Simulation summary

compound & space group & case & method & remark & average outward movement of the atoms coordinating the defect site [angstrom] & largest displacement magnitude among host-lattice atoms [angstrom] \\
\hline
Ca2Pb & Pnma & neutral Ca vacancy (4-fold site), 24-atom cell & PBEsol & - & 0.052 & 0.390 \\
BaCoO$_6$SrW & F-43m & neutral W vacancy (VW), 40-site supercell & r2SCAN & not the ground state & 0.352 & 0.354 \\
Nb7Mo5 & Cmmm & neutral Mo vacancy (next to 8 Nb), 24-atom cell & r2SCAN & - & -0.027 & 0.028 \\
Pd$_2$PtSc & P4/mmm & neutral Pt vacancy (VPt), 32-site supercell & r2SCAN & - & -0.029 & 0.032 \\